SiGe5P6 [Cm] by rVV10 => B_0 40 GPa
tetragonal NaAgZnSnS4 [No. 82] by PET-OMat-S (machine-learned potential) => B_0 44 GPa
HfTiSe4 [P21] by PBEsol => B_0 54 GPa
orthorhombic TaW2Ge6 [No. 21] by PBEsol => B_0 181 GPa
monoclinic ordered Sn0.1Ge0.1Si0.8 [No. 8] by GFN1-xTB (tight binding) => B_0 83 GPa
hexagonal CuCo5 [No. 189] by PBEsol => B_0 231 GPa
Al5P3AsSb [R3m] by MACE-MPA-0 (machine-learned potential) => B_0 82 GPa
Nb3Hg [Pm-3n] by PBEsol => B_0 179 GPa
trigonal Ti4Si2CN [No. 164] by HSE06 => B_0 193 GPa
monoclinic InGa3P2Sb2 [No. 6] by HSE06 => B_0 62 GPa
Al4Sb3As [R-3m] by HSE06 => B_0 73 GPa
monoclinic CdSnZn2Te4 [No. 12] by PBEsol => B_0 58 GPa